First-principles data

Crystal & Case & Theory & Remark & Result \\
\hline
vacancy–substitutional complex V_Te–Zr_Mo in a freestanding 2H-MoTe$_{2}$ sheet & - & HSE06 & may be a broken-symmetry spin state; such sites, shapes and spins missed their lab check & net spin magnetic moment (q = -2) 0.0 Bohr magnetons \\
O vacancy near the interface of SiO$_{2}$ on the (0001) and (000-1) faces of 4H-SiC & depth 5.0 Å in a-SiO$_{2}$ from interface 1, on Si-face 4H-SiC (0001), site with 2 Si bonds & HSE06 & one site in one model & spin-only total magnetic moment of the supercell, charge state 0 0.00 Bohr magnetons; d(Si–Si), shortest across the vacancy in the 0 charge state 2.59 Å \\
N-for-O substitution with extra H near the interface of a-SiO$_{2}$ capping a-InGaZnO$_{4}$ (model 2) & at a depth of 1.8 Å in amorphous SiO$_{2}$ from interface 1 & HSE06 & one site in one model; the passivant doesn't stay bonded at the defect & spin-only total magnetic moment of the supercell, charge state +3 1 Bohr magnetons; Hirshfeld spin on the main spin-bearing atom, N, q = +3 0.58 Bohr magnetons \\
N_Si–H complex near the Si(001)/Al$_{2}$O$_{3}$ interface & 3.5 Å deep in Si, interface 1, top Al$_{2}$O$_{3}$/Si(001) interface & HSE06 & one site in one model & spin-only total magnetic moment of the supercell, charge state -1 1 Bohr magnetons; Hirshfeld spin on the main spin-bearing atom, Si, q = -1 0.50 Bohr magnetons \\
O vacancy near the o-Hf$_{0.5}$Zr$_{0.5}$O$_{2}$(100)/a-SiO$_{2}$ interface & a-SiO$_{2}$ side, 1.9 Å from interface 1, site with 2 Si nearest neighbors & HSE06 & one site in one model & spin-only total magnetic moment of the supercell, charge state 0 0.00 Bohr magnetons; d(Si–Si), shortest across the vacancy in the 0 charge state 2.40 Å \\
O vacancy with 2 of its neighboring O swapped for 2 N, near the a-Al$_{2}$O$_{3}$/a-InGaZnO$_{4}$ interface & at a depth of 0.2 Å in amorphous InGaZnO$_{4}$ from interface 1 & HSE06 & one site in one model; the defect moves or rebonds away from this site & spin-only total magnetic moment of the supercell, charge state +3 1 Bohr magnetons; Hirshfeld spin on the main spin-bearing atom, N, q = +3 0.42 Bohr magnetons \\
Ru_W in free-standing monolayer 2H-WSe$_{2}$ & - & HSE06 & such sites, shapes and spins missed their lab check & net spin magnetic moment (q = 0) 0.0 Bohr magnetons; nearest-neighbour Ru–Se distance in charge state 0 2.41 Å; q$_{Bader}$(Ru), charge state 0 0.27 e; net spin magnetic moment (q = -1) 1 Bohr magnetons; nearest-neighbour Ru–Se distance in charge state -1 2.43 Å; q$_{Bader}$(Ru), charge state -1 0.32 e \\
interstitially incorporated Ca in amorphous AlN & charge 0 e, most stable site in each amorphous cell, cell-averaged & r²SCAN & a learned potential made the glass & total spin magnetic moment 0 Bohr magnetons \\
a Si dangling bond (backed by three N) with P in place of the Si near the interface of SiO2 on Si3N4 & 6.8 Å into the amorphous Si3N4 from interface 1 & HSE06 & one site in one model & spin-only total magnetic moment of the supercell, charge state +2 0.00 Bohr magnetons; shortest bond distance from the P atom, to a neighbouring N, charge state +2 1.607 Å; q$_{IAO}$(P), charge state +2 1.80 e \\
Si$_{4}$O$_{5}$N$_{2}$/Si(001) interface with a nearby nitrogen vacancy & a-Si$_{4}$O$_{5}$N$_{2}$ side, 1.7 Å from interface 1, site with 3 Si nearest neighbors & HSE06 & one site in one model & spin-only total magnetic moment of the supercell, charge state +1 0.00 Bohr magnetons; d(Si–Si), shortest across the vacancy in the +1 charge state 2.53 Å \\
amorphous Al$_{2}$O$_{3}$/bixbyite In$_{2}$O$_{3}$(001) heterostructure containing a near-interface Al_In center with extra H & 6.6 Å from interface 1, on the bixbyite In$_{2}$O$_{3}$ side & HSE06 & one site in one model & spin-only total magnetic moment of the supercell, charge state +1 0.00 Bohr magnetons \\
an O vacancy near the interface of amorphous HfO2 on amorphous In3GaZn2O8 & 2.9 Å into the amorphous In3GaZn2O8 from interface 1, at a site bonded to 2 Ga + 2 In & HSE06 & one site in one model; a charge may be bound only by the small cell & spin-only total magnetic moment of the supercell, charge state +1 1 Bohr magnetons; shortest Ga-In distance across the vacancy in charge state +1 3.25 Å; Hirshfeld spin on the main spin-bearing atom, In, q = +1 0.28 Bohr magnetons \\
extra hydrogen atom in an interstitial position near the (001) Si/SiO$_{2}$ boundary (atomistic model 2) & 0.1 Å on the Si side of interface 2, coordinated by 2 Si at charge +1 and by 1 Si at charge -1 & HSE06 & one site in one model & spin-only total magnetic moment of the supercell, charge state 0 1 Bohr magnetons; shortest bond distance from the H atom, to a neighbouring Si, charge state 0 1.499 Å; q$_{IAO}$(H), charge state 0 -0.17 e; Hirshfeld spin on the main spin-bearing atom, Si, q = 0 0.54 Bohr magnetons \\
vacancy–substitutional complex V_Se–Re_Mo in a freestanding 2H-MoSe$_{2}$ sheet & - & HSE06 & the spin is unsure; such sites, shapes and spins missed their lab check & net spin magnetic moment (q = -1) 2 Bohr magnetons \\
vacant O site near the boundary between non-crystalline HfO$_{2}$ and non-crystalline InGaZnO$_{4}$ & d = 6.3 Å from interface 1 into a-InGaZnO$_{4}$, first shell 2 Ga / 1 In & HSE06 & one site in one model & spin-only total magnetic moment of the supercell, charge state +2 0.00 Bohr magnetons; d(Ga–Ga), shortest across the vacancy in the +2 charge state 4.54 Å \\
Ta substitutional at the Hf site of freestanding single-layer 1T-HfSe$_{2}$ & - & HSE06 & such sites, shapes and spins missed their lab check & net spin magnetic moment (q = +1) 0.0 Bohr magnetons; nearest-neighbour Ta–Se distance in charge state +1 2.58 Å; q$_{Bader}$(Ta), charge state +1 2.06 e; net spin magnetic moment (q = 0) 1 Bohr magnetons; nearest-neighbour Ta–Se distance in charge state 0 2.59 Å; q$_{Bader}$(Ta), charge state 0 1.88 e \\
an O vacancy with added S near the interface of amorphous HfO2 on amorphous In2O3 & 1.0 Å into the amorphous HfO2 from interface 1 & HSE06 & one site in one model & spin-only total magnetic moment of the supercell, charge state 0 0.00 Bohr magnetons; shortest bond distance from the S atom, to a neighbouring In, charge state 0 2.389 Å; q$_{IAO}$(S), charge state 0 -0.46 e \\
H interstitial near the interfaces of Hf$_{0.5}$Zr$_{0.5}$O$_{2}$ on SiO$_{2}$ on Si(001) & in amorphous SiO$_{2}$, 1.6 Å from interface 1 (SiO$_{2}$ on the top Si(001) surface), bonded to 1 Si for q = +1 and 1 Si for q = -1 & HSE06 & one site in one model & spin-only total magnetic moment of the supercell, charge state 0 1 Bohr magnetons; q$_{IAO}$(H), charge state 0 0.01 e; Hirshfeld spin on the main spin-bearing atom, H, q = 0 0.74 Bohr magnetons \\
F substitutional at the Se site of freestanding single-layer 1T-ZrSe$_{2}$ & - & HSE06 & such sites, shapes and spins missed their lab check & net spin magnetic moment (q = +1) 0.0 Bohr magnetons; nearest-neighbour F–Zr distance in charge state +1 2.35 Å; q$_{Bader}$(F), charge state +1 -0.85 e \\
HfO$_{2}$/Si(001) interface with a nearby oxygen vacancy & 6.6 Å deep in a-HfO$_{2}$ on the lower Si(001) face, interface 2, 3 Hf neighbours & HSE06 & one site in one model & spin-only total magnetic moment of the supercell, charge state 0 0.00 Bohr magnetons; d(Hf–Hf), shortest across the vacancy in the 0 charge state 3.27 Å \\
N-for-O substitution in a freestanding monolayer of SnO & - & HSE06 & such sites, shapes and spins missed their lab check & net spin magnetic moment (q = -1) 0.0 Bohr magnetons; nearest-neighbour N–Sn distance in charge state -1 2.17 Å; q$_{Bader}$(N), charge state -1 -1.66 e; net spin magnetic moment (q = -2) 1 Bohr magnetons; nearest-neighbour N–Sn distance in charge state -2 2.15 Å; q$_{Bader}$(N), charge state -2 -1.66 e \\
an O vacancy with added N near the interface of amorphous HfO2 on amorphous InGa3Zn2O8 & 0.1 Å into the amorphous HfO2 from interface 2 & HSE06 & one site in one model; its depth differs with its charge & spin-only total magnetic moment of the supercell, charge state +4 1 Bohr magnetons; shortest bond distance from the N atom, to a neighbouring O, charge state +4 1.303 Å; q$_{IAO}$(N), charge state +4 -0.01 e; Hirshfeld spin on the main spin-bearing atom, N, q = +4 0.56 Bohr magnetons \\
As on N's site in free-standing monolayer h-BN & - & HSE06 & such sites, shapes and spins missed their lab check & net spin magnetic moment (q = -1) 1 Bohr magnetons; nearest-neighbour As–B distance in charge state -1 2.03 Å; q$_{Bader}$(As), charge state -1 -0.38 e \\
lone S atom on a substrate-free monolayer of hexagonal BN with one vacant N site & the relaxed defect's two sides differ, and one is called the upper, where it lands from below & HSE06-D3(BJ) on r2SCAN+rVV10 geometries & - & net magnetic moment 1 Bohr magnetons; theoretical E$_{LUMO}$ − E$_{HOMO}$ at Γ (71 sheet atoms per periodic cell) 1.38 eV \\
Si$_{2}$N$_{2}$O/Si(001) interface with a nearby nitrogen vacancy & a-Si$_{2}$N$_{2}$O side, 4.6 Å from interface 2, site with 3 Si nearest neighbors & HSE06 & one site in one model & spin-only total magnetic moment of the supercell, charge state +1 0.00 Bohr magnetons; d(Si–Si), shortest across the vacancy in the +1 charge state 2.27 Å \\
N vacancy with added 2 H near the interface of SiO2 on GaN(1-100) & GaN side of interface 1, d = 0.5 Å & HSE06 & one site in one model; the defect moves or rebonds away from this site & spin-only total magnetic moment of the supercell, charge state 0 1 Bohr magnetons; Hirshfeld spin on the main spin-bearing atom, Ga, q = 0 0.53 Bohr magnetons \\
Si dangling bond back-bonded to three Si atoms near the interface of a Si(001)/SiO$_{2}$/HfO$_{2}$ stack & interface 4 (lower Si(001) face in contact with SiO$_{2}$), 0.7 Å into the Si & HSE06 & one site in one model & spin-only total magnetic moment of the supercell, charge state 0 1 Bohr magnetons; d(Si–Si), shortest bond of the Si atom, q = 0 2.327 Å; q$_{IAO}$(Si), charge state 0 -0.05 e; Hirshfeld spin on the main spin-bearing atom, Si, q = 0 0.55 Bohr magnetons \\
an O vacancy with added H near the interface of amorphous Al2O3 on amorphous InGa3Zn2O8 & 4.9 Å into the amorphous InGa3Zn2O8 from interface 1 & HSE06 & one site in one model; the passivant doesn't stay bonded at the defect & spin-only total magnetic moment of the supercell, charge state +2 1 Bohr magnetons; shortest bond distance from the H atom, to a neighbouring O, charge state +2 0.976 Å; q$_{IAO}$(H), charge state +2 0.37 e; Hirshfeld spin on the main spin-bearing atom, In, q = +2 0.39 Bohr magnetons \\
Si dangling bond (backed by two Si and one Ge) with N in place of the Si near the interface of HfO2/SiO2 on Si0.75Ge0.25(001) strained to Si & 0.5 Å beneath interface 1 in Si$_{0.75}$Ge$_{0.25}$, upper (001) Si$_{0.75}$Ge$_{0.25}$–SiO$_{2}$ interface & HSE06 & one site in one model & spin-only total magnetic moment of the supercell, charge state -1 1 Bohr magnetons; shortest bond distance from the N atom, to a neighbouring Si, charge state -1 1.73 Å; q$_{IAO}$(N), charge state -1 -1.02 e; Hirshfeld spin on the main spin-bearing atom, Ge, q = -1 0.32 Bohr magnetons \\
Si$_{3}$N$_{4}$/Si(001) interface with a nearby nitrogen vacancy & a-Si$_{3}$N$_{4}$ side, 2.3 Å from interface 2, site with 3 Si nearest neighbors & HSE06 & one site in one model & spin-only total magnetic moment of the supercell, charge state +1 0.00 Bohr magnetons; d(Si–Si), shortest across the vacancy in the +1 charge state 2.46 Å \\
vacant O site near the boundary between non-crystalline Al$_{2}$O$_{3}$ and non-crystalline InGaZn$_{4}$O$_{7}$ & d = 0.7 Å from interface 1 into a-Al$_{2}$O$_{3}$, first shell 2 Al / 1 Zn & HSE06 & one site in one model & spin-only total magnetic moment of the supercell, charge state 0 0.00 Bohr magnetons; shortest Al-Zn distance across the vacancy in charge state 0 2.50 Å \\
free-standing 2H-WS$_{2}$ monolayer containing N_S next to V_S in the opposite S sublayer & - & HSE06 & such sites, shapes and spins missed their lab check & net spin magnetic moment (q = -1) 0.0 Bohr magnetons; nearest-neighbour N–W distance in charge state -1 2.01 Å; q$_{Bader}$(N), charge state -1 -1.33 e \\